Q: What does HSE06 on r²SCAN geometries give for an O atom (bonded to 1 In and 3 Zn at 1.94 to 2.13 Å) in amorphous InGaZnO4 (undefected host, quenched structure no. 7) (remark: such values missed their lab check; a learned potential made the glass; the sign means little, as η is near 1)?
A: The ¹⁷O quadrupole coupling constant (C_Q) is -1.38 MHz.

Q: What does LAK on r²SCAN geometries give for an O atom (neighbours Zn at 1.92 Å (which has 4 O), Zn at 1.97 Å (6 O), In at 2.12 Å (5 O), Ga at 2.17 Å (6 O); 2.95 Å from the defect) at an O vacancy (charge 0; the missing O was bonded to 1 In, 1 Ga and 2 Zn; nearest metals Zn at 1.8 Å, Ga at 2.1 Å, In at 2.5 Å, Zn at 2.6 Å and Zn at 2.9 Å) in a-In–Ga–Zn–O with cation ratio In:Ga:Zn = 1:1:2 (remark: such values missed their lab check; a learned potential made the glass)?
A: The ¹⁷O quadrupole coupling constant (C_Q) is 2.72 MHz and the asymmetry parameter of the nuclear quadrupole interaction is 0.11.

Task: estimate the HSE06 on r²SCAN geometries result for an O atom (bonded to 3 Ga; 3.35 Å from the defect) at an O vacancy holding two H (charge 0; as two H on metals; the missing O was bonded to 2 In, 1 Ga and 1 Zn; nearest metals In at 1.8 Å, Ga at 2.1 Å, Zn at 2.4 Å, In at 2.4 Å and In at 3.4 Å) in a-In–Ga–Zn–O with cation ratio In:Ga:Zn = 2:3:1 (remark: such values missed their lab check; a learned potential made the glass).
Answer: ¹⁷O quadrupole coupling constant (C_Q) 5.79 MHz

Task: estimate the LAK on r²SCAN geometries result for an O atom (of a hydroxyl; neighbours Ga at 1.86 Å (which has 4 O), In at 2.11 Å (5 O); H at 0.994 Å; 0.99 Å from the defect) at interstitial H (charge -1; as a hydroxyl; nearest metals Ga at 2.4 Å, In at 2.4 Å, Ga at 2.6 Å, Ga at 2.7 Å and Ga at 3.3 Å) in amorphous In-Ga-Zn oxide (In:Ga:Zn = 1:4:1) (remark: such values missed their lab check; a learned potential made the glass; metals trap two of the electrons, and in HSE06 such forms are almost never as stable as charge +1; includes a lasting rearrangement of the glass).
Answer: ¹⁷O quadrupole coupling constant (C_Q) 5.73 MHz and asymmetry parameter of the nuclear quadrupole interaction 0.66